First-principles data

amorphous Si3N4 with 4.3 NH2 and 4.3 NH per nm², reaction N-H* + MoCl5 → N-MoCl4* + HCl at a full inhibitor layer of acetylacetone (enol) (bound by Hacac + NH2* → C5H7O2* + NH3; 3.4 per nm²), 1.16 nm² cell, gas at 10 Pa; transition-state theory on rev-vdW-DF2//r2SCAN+rVV10 (remark: not checked against measurements; from a constrained structure, not a true saddle; its edge-sharing tetrahedra may be unusually reactive; one patch of a glass that a learned potential made; the final products' energy is unknown; the slab has a lower form; with estimated vibrations); log10 of the net rate per site in s⁻¹, ignoring competing reactions (250 °C) -49.8; log10 of the net rate per site in s⁻¹, ignoring competing reactions (400 °C) -39.2; log10 of the net rate per site in s⁻¹, ignoring competing reactions (550 °C) -32.4
pristine W(110), reaction Hf(NMe2)4 → Hf(NMe2)3* + NMe2* (Hf(NMe2)4 = tetrakis(dimethylamido)hafnium) at a full inhibitor layer of benzaldehyde (bound by benzaldehyde → C7H5O* + ½ H2; 2.0 per nm²), A = 1.48 nm², P = 10 Pa; transition-state theory on r2SCAN+rVV10 (remark: not checked against measurements; from a constrained structure, not a true saddle; the inhibitors move aside, over an unknown barrier; with estimated vibrations); log10 of the net rate per site in s⁻¹, ignoring competing reactions (150 °C) -6.6; log10 of the net rate per site in s⁻¹, ignoring competing reactions (250 °C) -6.7; log10 of the net rate per site in s⁻¹, ignoring competing reactions (350 °C) -6.7
methylated amorphous SiO2 (a model of SiOCH), with 2.8 Si-CH3 and 1.4 OH per nm², reaction O-H* + MoO2Cl2 → O-MoO2Cl* + HCl at a full inhibitor layer of butylphosphonic acid (bound by BuPO3H2 + OH* → PC4H10O3* + H2O; 0.7 per nm²), 1.45 nm² cell, gas at 10 Pa; transition-state theory on rev-vdW-DF2//r2SCAN+rVV10 (remark: not checked against measurements; an unconfirmed saddle; one patch of a glass that a learned potential made; the separated products may be too high; the slab may have a lower form; with estimated vibrations); log10 of the net rate per site in s⁻¹, ignoring competing reactions (250 °C) -7.9; log10 of the net rate per site in s⁻¹, ignoring competing reactions (400 °C) -6.2; log10 of the net rate per site in s⁻¹, ignoring competing reactions (550 °C) -5.1
pristine Ru(0001), reaction [C2H3O2]* + Ru(EtCp)(dmpd) → dmpd* + [C2H3O2]Ru(EtCp)* (Ru(EtCp)(dmpd) = (2,4-dimethylpentadienyl)(ethylcyclopentadienyl)ruthenium) at a full inhibitor layer of acetic acid (bound by AcOH → C2H3O2* + ½ H2; 7.6 per nm²), less one molecule per cell,, A = 1.57 nm², P = 10 Pa; transition-state theory on rev-vdW-DF2//r2SCAN+rVV10 (remark: not checked against measurements; from a constrained structure, not a true saddle; the final products' energy is unknown; with estimated vibrations); log10 of the net rate per site in s⁻¹, ignoring competing reactions (150 °C) -54.6; log10 of the net rate per site in s⁻¹, ignoring competing reactions (250 °C) -44.3; log10 of the net rate per site in s⁻¹, ignoring competing reactions (350 °C) -37.4
amorphous Al2O3 with 7.2 OH/nm², reaction W(CO)6 → W(CO)5* + CO at a full inhibitor layer of (dimethylamino)trimethylsilane (bound by SiMe3(NMe2) + H* → SiC3H9* + C2H7N; 2.7 per nm²), less one molecule per cell,, A = 1.11 nm², P = 10 Pa; transition-state theory on HSE06-D3(BJ)//r2SCAN+rVV10 (remark: not checked against measurements; one patch of a glass that a learned potential made; the slab has a lower form; with estimated vibrations); log10 of the net rate per site in s⁻¹, ignoring competing reactions (150 °C) -11.5; log10 of the net rate per site in s⁻¹, ignoring competing reactions (250 °C) -9.6; log10 of the net rate per site in s⁻¹, ignoring competing reactions (350 °C) -8.3
bare Cu(111), reaction RuCp2 → C10H9Ru* + H* (by C-H scission; RuCp2 = bis(cyclopentadienyl)ruthenium) at a full inhibitor layer of pyridine (bound by pyridine → C5H4N* + ½ H2; 4.7 per nm²), less one molecule per cell,, 1.48 nm² cell, gas at 10 Pa; transition-state theory on r2SCAN+rVV10 (remark: not checked against measurements; assumes that the H is carried off; with estimated vibrations); log10 of the net rate per site in s⁻¹, ignoring competing reactions (150 °C) -12.6; log10 of the net rate per site in s⁻¹, ignoring competing reactions (250 °C) -10.2; log10 of the net rate per site in s⁻¹, ignoring competing reactions (350 °C) -8.5
TiN(100) (clean surface), reaction ethanedithiol → C2H5S2* + H* (by S-H scission, on the surface's metal atoms; ethanedithiol = 1,2-ethanedithiol), A = 1.16 nm², P = 10 Pa; transition-state theory on r2SCAN+rVV10 (remark: this method missed its lab check on sticking probabilities; a structure isn't fully relaxed; assumes that the H is carried off; its electronic state is in doubt; with estimated vibrations); log10 of the net rate per site in s⁻¹, ignoring competing reactions (150 °C) 4.4; log10 of the net rate per site in s⁻¹, ignoring competing reactions (250 °C) 4.4; log10 of the net rate per site in s⁻¹, ignoring competing reactions (350 °C) 4.2; log10 of the net rate per site in s⁻¹, ignoring competing reactions (450 °C) 3.8
pristine Mo(110), reaction Mo(PhEt)2 → Mo(PhEt)* + PhEt* (Mo(PhEt)2 = bis(ethylbenzene)molybdenum) at a full inhibitor layer of butylphosphonic acid (bound by BuPO3H2 → PC4H10O3* + ½ H2; 5.9 per nm²), less one molecule per cell,, A = 1.54 nm², P = 10 Pa; transition-state theory on r2SCAN+rVV10 (remark: not checked against measurements; a structure isn't fully relaxed; a surface atom is drawn up, over an unknown barrier; from a constrained structure, not a true saddle; its electronic state is in doubt; the final products' energy is unknown; the inhibitors move aside, over an unknown barrier; the reference layer relaxed to a lower form; with estimated vibrations); log10 of the net rate per site in s⁻¹, ignoring competing reactions (150 °C) -97.4; log10 of the net rate per site in s⁻¹, ignoring competing reactions (250 °C) -79.0; log10 of the net rate per site in s⁻¹, ignoring competing reactions (350 °C) -66.5
hydroxylated monoclinic ZrO2(-111), with 4.5 bridging OH per nm², reaction O-H* + Hf(NMe2)4 → O-Hf(NMe2)3* + HNMe2 (Hf(NMe2)4 = tetrakis(dimethylamido)hafnium) at a full inhibitor layer of butylphosphonic acid (bound by BuPO3H2 + OH* → PC4H10O3* + H2O; 4.5 per nm²), less one molecule per cell,, 1.33 nm² cell, gas at 10 Pa; transition-state theory on rev-vdW-DF2//r2SCAN+rVV10 (remark: not checked against measurements; a higher saddle may lie on the way; an unconfirmed saddle; the reference layer relaxed to a lower form; the separated products may be too high; with estimated vibrations); log10 of the net rate per site in s⁻¹, ignoring competing reactions (150 °C) -21.6; log10 of the net rate per site in s⁻¹, ignoring competing reactions (250 °C) -19.0; log10 of the net rate per site in s⁻¹, ignoring competing reactions (350 °C) -17.3
amorphous Si2N2O (1.7 NH2/nm², 3.4 OH/nm², 3.4 NH/nm²), reaction O-H* + MoOCl4 → O-MoOCl3* + HCl, A = 1.18 nm², P = 10 Pa; transition-state theory on rev-vdW-DF2//r2SCAN+rVV10 (remark: this method missed its lab check on sticking probabilities; its edge-sharing tetrahedra may be unusually reactive; one patch of a glass that a learned potential made; the adsorbed by-product has given its proton to another atom; the slab has a lower form); log10 of the net rate per site in s⁻¹, ignoring competing reactions (150 °C) 4.2; log10 of the net rate per site in s⁻¹, ignoring competing reactions (250 °C) 3.9; log10 of the net rate per site in s⁻¹, ignoring competing reactions (350 °C) 3.2; log10 of the net rate per site in s⁻¹, ignoring competing reactions (450 °C) 2.6
amorphous HfO2 with 6.7 OH/nm², reaction O-H* + Ru(EtCp)2 → O-Ru(EtCp)* + EtCpH (Ru(EtCp)2 = bis(ethylcyclopentadienyl)ruthenium) at a full inhibitor layer of aniline (bound by aniline + OH* → C6H6N* + H2O; 4.2 per nm²), less one molecule per cell,, A = 1.19 nm², P = 10 Pa; transition-state theory on ωB97M-V//r2SCAN+rVV10 (remark: not checked against measurements; no saddle was found; one patch of a glass that a learned potential made; the products lie above the transition state; with estimated vibrations); log10 of the net rate per site in s⁻¹, ignoring competing reactions (150 °C) -14.9; log10 of the net rate per site in s⁻¹, ignoring competing reactions (250 °C) -11.4; log10 of the net rate per site in s⁻¹, ignoring competing reactions (350 °C) -9.1